Formula & Symmetry & Theory & Remark & Enthalpy of mixing ΔH$_{mix}$ from the Cm end members ScAs$_{3}$Se$_{4}$Te$_{2}$ and ScBi$_{3}$Se$_{4}$Te$_{2}$ [meV per atom] \\
\hline
monoclinic ScBi$_{2}$AsSe$_{4}$Te$_{2}$ & Cm & HSE06+D3(BJ) & doubtful: it includes the strain energy of another functional's geometry & 28.48 \\
ScBiAs2Se4Te2 & Cm & MS0 & doubtful: it includes the strain energy of another functional's geometry & 4.591 \\